First-principles data

compound  theory  remark  result
film of hexagonal Ti2GaC(0001) on cubic ZnS(110)  r2SCAN+rVV10  -  shortest distance across 2.45 Å; interface dipole 0.69 eV
film of tetragonal PdHg(111) on cubic ErNiSb(110)  r2SCAN+rVV10  this method failed a lab check: work of separation  work of separation 2.27 J/m²
C2/m Nb6C5(11-1) on P3121 Te(10-10)  r2SCAN+rVV10  this method failed a lab check: work of separation  work of separation 2.39 J/m²
I-42d CuInTe2(110) on I-42d AgAlTe2(110), fit 3  r2SCAN+rVV10 with dielectric-dependent hybrid r2SCAN band edges  this method missed its lab check  valence offset (film less substrate) 0.65 eV; conduction offset (film less substrate) -0.86 eV
Al0.5Ga0.5As/In0.25Ga0.75P heterojunction, strained to Al0.5Ga0.5As (001)  HSE06+SOC  -  electron barrier from the first layer into the second -0.138 eV; hole barrier from the first layer into the second 0.079 eV; theoretical first layer's gap 1.955 eV; theoretical second layer's gap 1.896 eV
Fd-3m Si(100) on Cmcm InPO4(011)  r2SCAN+rVV10 with HSE06 band edges  -  valence offset (film less substrate) 2.89 eV; conduction offset (film less substrate) -0.52 eV
P-3m1 Mg3Sb2(10-11) on I4/mmm Pr2O2Te(103)  r2SCAN+rVV10 with HSE06 band edges  4f levels left out  valence offset (film less substrate) 1.29 eV; conduction offset (film less substrate) -0.44 eV
Mo(110) on LiNbO3(11−20) (lithium niobate structure)  r2SCAN+rVV10 with HSE06 band edges  -  electron barrier 0.94 eV
film of cubic OsSi(100) on tetragonal HgCdTe2(001) [zincblende (100)]  r2SCAN+rVV10  -  work of separation 1.47 J/m²; shortest distance across 2.65 Å; interface dipole 0.30 eV
Os(0001)–monolayer MoTe2 interface  r2SCAN+rVV10  -  unrelaxed work of separation 1.487 J/m²; spacing 2.589 Å; work function of the contact 5.488 eV; change of vacuum level on adding the sheet -1.133 eV
R-3m B(10-11) on P63mc CdSe(10-10)  r2SCAN+rVV10 with HSE06 band edges  -  valence offset (film less substrate) 1.36 eV; conduction offset (film less substrate) 1.96 eV
film of hexagonal WN(10-10) on orthorhombic Sr2Ta2O7(010)  r2SCAN+rVV10  -  shortest distance across 2.06 Å; interface dipole 1.56 eV
tetragonal CuGaSe2(110)/zinc-blende BeTe(110) junction  r2SCAN+rVV10 with HSE06 band edges  -  valence offset (film less substrate) -0.12 eV
film of orthorhombic Ru5Si3(110) on orthorhombic SrH2(100)  r2SCAN+rVV10  -  shortest distance across 1.66 Å; interface dipole 1.56 eV
film of hexagonal BN(0001) on cubic RuAl(111)  r2SCAN+rVV10  this method missed its lab check  static permittivity of the film's bulk crystal along the normal 3.34; electronic permittivity of the film's bulk crystal along the normal 2.77
HfO2 with a crystalline Ir3Ta overlayer, with 7 interfacial O atoms per nm²  DFT (r2SCAN)  a learned potential made the glass; this method failed its lab check  effective work function 5.246 eV
tetragonal Sr4P2O(110)/rhombohedral CsGeI3(11-20) junction  r2SCAN+rVV10 with HSE06 band edges  -  valence offset (film less substrate) 0.85 eV; conduction offset (film less substrate) 1.69 eV
film of cubic TaN(100) on monoclinic As2S3(010)  r2SCAN+rVV10  this method failed a lab check: work of separation  work of separation 1.38 J/m²
Ta5Si3 in contact with ZnTe(001)  r2SCAN with HSE06 band edges  this method failed its lab check  electron barrier 1.57 eV; hole barrier 0.39 eV
I-42m Ag2BaGeS4(110) on C2/m Zn2V2O7(021)  r2SCAN+rVV10 with HSE06 band edges  -  valence offset (film less substrate) 2.86 eV; conduction offset (film less substrate) 1.03 eV
MoIr on diamond(001)  DFT (r2SCAN)  -  interface energy 4.14 J/m²
Al2O3 with a crystalline HfAlN2 overlayer, with 7 interfacial O atoms per nm²  r2SCAN with HSE06 band edges  a learned potential made the glass; doubtful  hole barrier 2.573 eV
Zn in Au  DFT (r2SCAN)  -  slope of the stacking-fault energy -0.517 mJ/m² per at.%; stacking-fault energy of the pure metal 32.428 mJ/m²; volume added per dissolved atom -3.259 Å³
Pnnm InS(010) on Cmc21 Mg2PN3(100)  r2SCAN+rVV10 with HSE06 band edges  -  valence offset (film less substrate) -0.29 eV; conduction offset (film less substrate) -3.55 eV